Calculated properties

The 108 O atoms in amorphous In2O3 (defect-free, quenched sample 6) was studied in r²SCAN with semicore states (remark: such values missed their lab check; a learned potential made the glass), where its ¹⁷O C_Q magnitude averaged over all sites equals 3.03 MHz, its ⟨abs(C_Q)⟩ of ¹⁷O over the 31 sites with 3 metal–O bonds each equals 4.79 MHz and its ⟨abs(C_Q)⟩ of ¹⁷O over the 76 sites with 4 metal–O bonds each equals 2.32 MHz.
Within ωB97M-V//r²SCAN+rVV10, the reaction OH* + H* → H2O(g) (recombinative desorption) at an adatom and the nearest rest atom (N-H and Al-OH) on otherwise H-capped (2×2) AlN(0001) bearing adatoms of nitrogen (slab model with a 1.00 nm² lateral cell) (remark: not checked against measurements; other bonds change too) is found to have an energy of reaction to the separated products of 4.35 eV, a reaction energy to the adsorbed products, before desorption of 1.68 eV and a desorption energy E_des (gaseous product) of 2.67 eV.
A Zn atom (bonded to 4 O; 2.80 Å from the defect) at interstitial H (charge +1; as a hydroxyl; nearest metals Zn at 2.4 Å, In at 2.6 Å, In at 2.7 Å, In at 2.8 Å and Zn at 2.8 Å) in amorphous In-Zn oxide (In:Zn = 5:1) was studied in r²SCAN (remark: such values missed their lab check; a learned potential made the glass), where its ⁶⁷Zn quadrupole coupling constant (C_Q) equals -21.6 MHz and its ηQ equals 0.65.
Within ωB97M-V//ωB97X-D3(BJ), the gas-phase insertion MoHCp(CO)3 + SiH2 → Mo(SiH3)Cp(CO)3 (remark: this method missed its lab check on transition metals' reaction enthalpies) is found to have a ΔH of reaction at 298 K of -261.7 kJ/mol, a free enthalpy of reaction ΔrG at 100 °C and 1 bar of -199.4 kJ/mol, a free enthalpy of reaction ΔrG at 200 °C and 1 bar of -182.6 kJ/mol, a free enthalpy of reaction ΔrG at 300 °C and 1 bar of -165.8 kJ/mol and a free enthalpy of reaction ΔrG at 400 °C and 1 bar of -149.2 kJ/mol.
A Ga atom (bonded to 4 O; 3.07 Å from the defect) at an O vacancy with one H 2.2 Å away (charge -1; as H on metal; the missing O was bonded to 2 Ga and 1 Zn; the metals nearest to the vacant site are Ga at 1.4 Å, Ga at 1.6 Å, Zn at 2.4 Å, Ga at 2.7 Å and Zn at 3.1 Å) in amorphous Ga-Zn oxide (Ga:Zn = 5:1) was studied in LAK on r²SCAN geometries (remark: such values missed their lab check; a learned potential made the glass; metals trap two of the electrons; the sign means little, as η is near 1), where its quadrupole interaction constant C_Q of the ⁷¹Ga nucleus equals -18.2 MHz.
inward hopping of O at the Ru (101̄1) facet (adsorbed oxygen at 15.1 atoms per nm² (10 per cell), only the most loosely bound atom leaving the adlayer, from its most favorable surface site to its most favorable site at most 2.15 Å below the surface) was studied in r²SCAN+rVV10 + harmonic transition-state theory on rescaled rev-vdW-DF2 geometries and vibrations (remark: not checked against measurements; a lower route may have been missed; the highest saddle may be that of a move along the surface), where its lg(k/s⁻¹) at 200 °C equals -10.0, its lg(k/s⁻¹) at 300 °C equals -6.0 and its lg(k/s⁻¹) at 400 °C equals -3.2.
Within harmonic transition-state theory on r²SCAN+rVV10//rev-vdW-DF2, Mo(PF₃)₃_ads → Mo(PF₃)₂_ads + PF₃_ads on Mo₂N(001) (β phase, Mo/N surface termination) (remark: the same calculation in rev-vdW-DF2 missed its lab check on barriers; an earlier saddle may be higher; further bonds break past the saddle) is found to have a log10 of the forward rate constant in s⁻¹ at 200 °C of 9.2, a log10 of the forward rate constant in s⁻¹ at 300 °C of 9.7, a log10 of the forward rate constant in s⁻¹ at 400 °C of 10.1 and a log10 of the site-normalized backward rate constant in s⁻¹ at unit coverages, 300 °C of 8.4.
Within r²SCAN, oxygen diffusing interstitially in hexagonal ZrB₂ [P6/mmm, no. 191] (remark: not checked against measurements) is found to have a diffusion barrier in the (001) plane without zero-point correction of 1.07 eV and an energy barrier to diffusion parallel to the (001) plane including zero-point vibrational energy of 1.04 eV.